DFT-r2SCAN run on 4H-SiC, Mg at the Si position, 4H, Si(k) site, q = -2 finished: on-site IFC of Mg (softest axis) = 13.4 eV/Å², intermediate principal value of the onsite force-constant tensor Φii of the magnesium atom = 15.1 eV/Å², on-site spring constant k_max of magnesium in the direction of greatest stiffness = 15.1 eV/Å²